We ran r²SCAN on the (001) surface of Fe2Rh4ZnGa (P4/mmm) (ending in 2 Rh over FeGa) and found that its workfunction is 4.32 eV.